Cs5CuO2Te (P4/mmm), Hg substituting for Cu, 1 in 4 by PBE0 -> calculated largest Eg near the Fermi energy 1.462 eV, total magnetization of the cell 1 μB, largest local magnetic moment (spin contribution) 0.038 μB
rhombohedral Pt3GaO8 (R-3m, #166), neutral interstitial Ga, 24-atom supercell by rVV10 -> average DOS within approximately ±0.4 eV of the Fermi level 0.299 states/eV per atom
tetragonal VPt6Pd (P4/mmm, #123), neutral vanadium vacancy, 32-atom supercell, elemental reference states by r2SCAN meta-GGA (remark: doubtful: it includes the strain energy of another functional's geometry) -> formation energy 2.6 eV
Pb2SnSTe2 (P3m1) by DFT-LDA (remark: doubtful) -> reciprocal of the direction-averaged inverse hole effective mass 0.116 m₀
Hf2TiS4Se2, neutral Se on the S site (next to 2 Hf and 1 Ti) in a sheet, 27-atom supercell by GGA-PBEsol -> electron affinity 5.5 eV
monoclinic Ru2As3P (Pm, #6), Co dopant on a Ru site (next to 5 As and 1 P), site fraction 1/8 by HISS -> calculated largest Eg near the Fermi energy 1.033 eV, calculated highest occupied to lowest unoccupied eigenvalue gap 1.033 eV, total magnetization of the cell 1 μB, largest local magnetic moment (spin contribution) 1.301 μB
tetragonal YRh2B2C (I4/mmm, #139), (100) surface, 3.7 Å thick by HSE06 hybrid DFT (remark: doubtful: it includes the strain energy of another functional's geometry) -> γ_surf 1.9 J m-2
trigonal HfRhGe (P31m, #157), Zn dopant on a Ge site (next to 3 Hf and 6 Rh), site fraction 1/9 by GGA-PBEsol -> ΔE_sub 0.7 eV
FeRh4AuGa2 (P4/mmm), neutral Rh-on-Ga antisite (next to 4 Fe and 8 Rh), 32-atom cell, from the pure elements by HSE06 hybrid DFT (remark: doubtful: it includes the strain energy of another functional's geometry) -> formation energy 2.6 eV
rhombohedral InGa5P6 (R3, #146), neutral P vacancy (site 1 of 4), 24-atom supercell, elemental reference states by GGA-PBEsol -> formation energy 2.8 eV
orthorhombic TiMn2Ga3 (Cmmm, #65), (100) surface, 5.7 Å thick by r2SCAN meta-GGA (remark: doubtful) -> work function φ 4.2 eV
tetragonal NbRuPt2 (P4/mmm, #123), Cu dopant on a Pt site, 6.25% Cu doping by HSE06 hybrid DFT -> average DOS within approximately ±0.4 eV of the Fermi level 0.406 states/eV per atom